Simulation summary

* monoclinic ZrO2, (La_Zr–Ta_Zr) defect complex, charge +1, spin 1/2, about C1 symmetry, nucleus: Zr with 7 O at 2.01 to 2.71 Å, 2.71 Å from the atom with the most spin: HSE06 (remark: hardly checked against measurements for such a metal; a lower, rearranged state exists; the isotropic part is numerically unsure by about 3 MHz; the isotropic part lacks core polarization) smallest-magnitude principal value of the ⁹¹Zr hyperfine tensor 8.23 MHz, A(⁹¹Zr) principal value (middle in magnitude) 9.04 MHz, ⁹¹Zr principal hyperfine coupling constant of largest magnitude 10.2 MHz